According to ωB97X-D3(BJ), gaseous Sn(MeCp)2 (name: bis(methylcyclopentadienyl)tin) has a Hirshfeld charge q(Sn) of 0.38 e and a Hirshfeld charge on each methylcyclopentadienyl ligand of -0.19 e.